DFT results

Calculations on Ba2NH (barium nitride hydride) (space group P63/mmc, hexagonal) with r2SCAN+rVV10 yield a change of the mean refractive index with pressure of 33.71 10⁻³ per GPa, a largest stress-optic coefficient of 47.08 per TPa, a largest acousto-optic figure of merit for longitudinal sound of 79.9 10⁻¹⁵ s³/kg and a largest Brillouin figure n⁷p²/ρv of 1375.6 10⁻⁹ m² s/kg.
With r2SCAN+rVV10, we obtain for ThBiSb (space group I4/mmm, tetragonal) a formation energy of -0.81 eV per atom.
Calculations on Sc2MoC2N (space group P63/mmc, hexagonal) with DFT-PBEsol yield a logarithmic mean energy of the phonons that couple of 22.1 meV, a London penetration depth without defects of 90 nm, a coherence length without defects of 4 nm, a spread of the superconducting gap over the Fermi surface of 40 % and a product of λ and the phonons' mean square energy of 2172 meV².
With r2SCAN+rVV10, we obtain for Lu4GeC2Sb (space group P-6m2, hexagonal) a net magnetic moment of 0.00 μB per atom.
Calculations on Mg5Zn3Ta4O18 (space group P3, trigonal) with DFT-HSE06 yield a calculated least direct gap of 5.53 eV.
Calculations on CsYO2 (space group P63/mmc, hexagonal) with r2SCAN, of the electrons alone, at long wavelengths yield a refractive index of 1.954 and a birefringence of 0.043.
Calculations on CuZn2AlS4 (space group Pmn21, orthorhombic) with DFT-r2SCAN yield a volume of 19.0 Å³ per atom.
Calculations on CsK2OI (space group P4/mmm, tetragonal) with r2SCAN+rVV10 yield a calculated band gap of 0.84 eV.
Calculations on YRuPO (space group P4/nmm) with DFT-PBEsol yield a resistivity at 300 K of 50.9 μΩ cm.
Calculations on Ra2BaCaBi2 (space group Immm, orthorhombic) with r2SCAN+rVV10 yield a density of 6.58 g/cm³, an energy above competing phases of 53 meV/atom, a cohesive energy of 3.07 eV/atom and a states at Fermi level of 0.38 per eV per atom.
With DFT-r2SCAN, we obtain for Ge2TeSe (space group Cm) a formation energy of -0.09 eV per atom.
With Boltzmann equation in r2SCAN, we obtain for Ca3Co(CN)3 (space group P63/m, hexagonal) (temperature: 300) a mean lattice thermal conductivity at 300 K by the Boltzmann equation in r2SCAN of 2.07 W/(m K).
With r2SCAN+rVV10, we obtain for Tl2SeO3 (space group Cm) a net magnetic moment of 0.00 μB per atom.
With DFT-HSE06, we obtain for Co3SiP5 (space group Pmn21, orthorhombic) a calculated band gap of 0.00 eV.
With linear response in PBEsol, we obtain for ordered La3In0.5Ga0.5 (space group P4/mmm, tetragonal) an electron-phonon coupling λ of 1.95.
Calculations on Nb2RhH2 (space group I4/mmm, tetragonal) with DFT-PBE yield a net magnetic moment of 0.00 μB per atom.
With DFT-r2SCAN, we obtain for InBr (space group Cmcm) a density-of-states mass of the electrons of 0.41 mₑ, an electron mass in the lightest direction of 0.16 mₑ, an electron mass in the heaviest direction of 0.39 mₑ, an electrons' distance to the next band at their edge of 1.35 eV, a density-of-states mass of the holes of 0.60 mₑ and a hole mass in the lightest direction of 0.16 mₑ.
With r2SCAN+rVV10, we obtain for NaMgH3 (space group R-3c) a density of 1.53 g/cm³, an energy above competing phases of -18 meV/atom and a cohesive energy of 2.30 eV/atom.
Calculations on RbAgTe (space group P63/mmc, hexagonal) with r2SCAN+rVV10 yield a density of 5.32 g/cm³, an energy above competing phases of -41 meV/atom and a cohesive energy of 2.91 eV/atom.
With r2SCAN+rVV10, we obtain for GeSbAsSe4 (space group R3m) a mean electron effective mass of 0.26 electron masses.
With DFT-r2SCAN, we obtain for Zn4Ga4Mo3O16 (space group P63mc, hexagonal) a density of 6.22 g/cm³, an energy above competing phases of 41 meV/atom and a cohesive energy of 4.91 eV/atom.
Calculations on Li2MgIn2 (space group P4/mbm, tetragonal) with DFT-r2SCAN yield a density of 4.25 g/cm³, an energy above competing phases of 79 meV/atom, a cohesive energy of 2.16 eV/atom and a states at Fermi level of 0.27 per eV per atom.
Calculations on ZrOSe (space group P213, cubic) with DFT-r2SCAN yield a density of 6.19 g/cm³, an energy above competing phases of 34 meV/atom and a cohesive energy of 6.31 eV/atom.
Calculations on CaUO4 (calcium uranate) (space group R-3m, rhombohedral) with DD-r2SCANH with spin-orbit coupling yield an excess of the least direct gap over the band gap by DD-r2SCANH of 0.29 eV.